r2SCAN predicts that PbFeRu2 (Fm-3m) has a total magnetic moment per atom of 1.10 μB per atom.
GW (G0W0@PBE) predicts that PtHfS4 (P2/m) has a calculated Eg (direct) of 1.775 eV.
PBE predicts that jadeite (AlNaSi2O6) (C2/c) has a conduction-band effective mass of 0.43 m₀.
PET-OMat-S (machine-learned potential) predicts that YMnS3 (Pm-3m) has a bulk modulus of 59 GPa.
r2SCAN+D3(BJ)-ATM gives AlBa2SbO6 (P4/mmm) (remark: doubtful) a harmonic average of the effective mass of holes over crystal directions of 1.436 m₀.
PBEsol gives In4N3Sb (P3m1) a N(E) within ~0.2 eV of EF of 0.207 states/eV per atom.
RPBE gives Hg2CdS3 (Imm2) a frequency of the lowest Γ-point optical mode (negative values denote imaginary frequencies) of 30.14 cm^-1.
r2SCAN predicts that Ni3IrSi4 (Cc) (uniaxial strain ∥ [001]: +1.6%) has an average volume per atom of 12.7 Å3/atom.